Calculated properties

| formula | symmetry | case | functional | bulk modulus B0 [GPa] |
|---|---|---|---|---|
| NaYRuH6 | F-43m, #216 | - | N12 | 71 |
| TaAuAl | I4mm | - | PET-OMAD-S (machine-learned potential) | 167 |
| LaAg5 | F-43m, #216 | - | GGA-PBEsol | 96 |
| KRbAg2ZrTe4 | P2 | - | GGA-PBEsol | 22 |
| TaIr2Cu | I4/mmm | - | PET-OMat-S (machine-learned potential) | 255 |
| IrPtGe | F-43m, #216 | - | HSE | 236 |
| Mg3CdSe2Te2 | R3m, #160 | - | PET-MAD-S 1.6 (machine-learned potential) | 41 |
| Cd3Zn2Sn | P4/mmm, #123 | - | HSE | 53 |
| Nb2Ta3 | C2/m, #12 | - | GGA-PBEsol | 198 |
| LaZn | Pm-3m, #221 | - | GGA-PBEsol | 53 |
| Li2GaAlSe2S2 | C2 | - | MACE-MPA-0 (machine-learned potential) | 42 |
| PbSnSSe | Cm | - | r²SCAN | 24 |
| Ca5Te3SSe | Cm, #8 | - | GGA-PBEsol | 45 |
| YLuV2O8 | I-4, #82 | - | HSE | 157 |
| Ga2AlB2N5 | R3m, #160 | - | PET-OMAD-S (machine-learned potential) | 231 |
| CsRbLi4AsP | Pmm2, #25 | - | rVV10+SOC | 21 |
| ZrTiSi2 | P2_1/m, #11 | - | GGA-PBEsol | 152 |
| ScTiMn4 | F-43m | - | SevenNet-0 (machine-learned potential) | 183 |
| CuZnGe | F-43m | - | SevenNet-l3i5 (machine-learned potential) | 85 |
| HfIrCoAl | F-43m, #216 | - | HSE | 189 |
| CaZn5O6 | P31m, #157 | - | rigid-ion Morse (force field) | 133 |
| GaPbO3 | P-31m, #162 | - | GGA-PBEsol | 73 |
| NiCo2Pd | P4mm | - | r²SCAN | 207 |
| Ni5AuAg2 | Fmm2, #42 | - | GGA-PBEsol | 181 |
| BaCaMg | P4/nmm | - | GGA-PBEsol | 16 |
| Ca2LaNbO6 | R3 | - | GGA-PBEsol | 122 |
| CoSnSi | P21/m | - | SevenNet-0 (machine-learned potential) | 109 |
| BeHg3S4 | P-43m | - | GGA-PBEsol | 68 |
| MgLi2SnSSe3 | Cm, #8 | - | PET-OMat-S (machine-learned potential) | 34 |
| Ti2MoNi | P4/mmm, #123 | - | r²SCAN | 171 |
| Li3Sr3P2Sb | P-62m, #189 | - | PET-OMAD-S (machine-learned potential) | 40 |
| Mg3BN3 (magnesium boron nitride) | P4/mmm, #123 | initial structure: P4/mmm | PET-OMat-S (machine-learned potential) | 111 |